First-principles data

At the MACE-MPA-0 (machine-learned potential) level, CoRuCu2Al8 (No. 139) shows a formation energy of -0.28 eV per atom.
According to DFT (LDA), Cd4SeS2Te (No. 25) has a formation energy of -0.54 eV per atom.
According to PBE+D3(BJ), a two-dimensional (2D) nanosheet of PdTa2S2Se4 (No. 8) (1L nanosheet) has a formation energy of -0.65 eV per atom.
At the DFT (r2SCAN) level, Ni2Pt4GeSi5 (Pm) (remark: doubtful: it includes the strain energy of another functional's geometry) shows a formation energy of -0.46 eV per atom.
According to MACE-MPA-0 (machine-learned potential), TaVC (No. 156) has a formation energy of -0.56 eV per atom.
At the DFT-PBEsol level, InAl2 (No. 164) shows a formation energy of 0.14 eV per atom.
According to DFT (r2SCAN), LiMg4B3N6 (No. 229) has a formation energy of -0.91 eV per atom.
According to r²SCAN+rVV10, TaWS4 (No. 8) has a formation energy of -1.12 eV per atom.
According to DFT-PBE, GaAl2NAs2 (No. 44) has a formation energy of -0.45 eV per atom.
At the PET-OMAD-S (machine-learned potential) level, In5AlN6 (No. 157) shows a formation energy of -0.25 eV per atom.
According to vdW-DF, PtMo3Te2Se6 (No. 6) (remark: doubtful: it includes the strain energy of another functional's geometry) has a formation energy of -0.28 eV per atom.
According to DFT-PBE, La3Y3Nb2O14 (Pm) (remark: doubtful: it includes the strain energy of another functional's geometry) has a formation energy of -3.31 eV per atom.
According to DFT-PBEsol, β-WP2 has a formation energy of -0.48 eV per atom.
According to DFT-PBE, Al5SbP3As (P1) has a formation energy of -0.48 eV per atom.
At the DFT-PBE level, CuIn2S4 (Fd-3m) (remark: doubtful: it includes the strain energy of another functional's geometry) shows a formation energy of -0.41 eV per atom.
According to WC, ZnCdIn4O8 (No. 216) has a formation energy of -1.53 eV per atom.
According to DFT-PBEsol, SnC (P63mc) has a formation energy of 0.74 eV per atom.
According to PBEsol+D3(BJ), tetragonal SiS2 (remark: doubtful: it includes the strain energy of another functional's geometry) has a formation energy of -0.74 eV per atom. When SiS2 (Ibam) is measured, the formation enthalpy is -250.6 kJ/mol, or -0.8658 eV/atom (298 K).
At the DFT-PBEsol level, Li3Cl2I (No. 139) shows a formation energy of -1.66 eV per atom.
At the SevenNet-l3i5 (machine-learned potential) level, LaScTa2O8 (No. 8) shows a formation energy of -3.15 eV per atom.
At the DFT (LDA) level, Nb2Mo2Se6TeS (No. 156) shows a formation energy of -0.80 eV per atom.
According to MACE-MPA-0 (machine-learned potential), CdCuS2 (No. 156) has a formation energy of -0.32 eV per atom.
According to PET-MAD-S 1.6 (machine-learned potential), Ge5Si (Imm2) has a formation energy of 0.00 eV per atom.
According to PET-MAD-S 1.6 (machine-learned potential), Cd2Hg2MgZn3Se8 (No. 8) has a formation energy of -0.75 eV per atom.
At the DFT (r2SCAN) level, YLuO3 (P3m1) shows a formation energy of -3.85 eV per atom.
At the DFT-PBEsol level, GeSi3 (R3m) shows a formation energy of 0.02 eV per atom.
At the DFT-PBEsol level, ordered TiGe0.5Si1.5 (No. 5) (remark: doubtful: it includes the strain energy of another functional's geometry) shows a formation energy of -0.61 eV per atom.
At the DFT-PBE level, ScAlO3 (R3c) shows a formation energy of -3.40 eV per atom.
At the optB88-vdW level, InSbTe3 (No. 160) shows a formation energy of -0.25 eV per atom.
According to DFT-PBE, ordered Si0.25Ge0.75O2 (No. 5) has a formation energy of -1.91 eV per atom.
At the SevenNet-l3i5 (machine-learned potential) level, a two-dimensional (2D) nanosheet of ordered NiSe0.5Te0.5 (No. 99) (1L nanosheet) (remark: doubtful: it includes the strain energy of another functional's geometry) shows a formation energy of -0.16 eV per atom.
According to PET-MAD-S 1.6+D3(BJ) (machine-learned potential), BiSbSeTe2 (R3m) has a formation energy of -0.29 eV per atom.